DFT results

Formula; Symmetry; Case; Functional; Remark; Bond angle N-C-C [degrees]
β-Si3N4; P63/m; C on Si's site next to C on Si's site, charge -4, C1 but nearly Cs symmetry, atom: the defect's C nearest to N, with 1 N and 1 C as neighbours; DFT-r2SCAN; "the structure may be metastable in r2SCAN; further local modes may be missing"; 174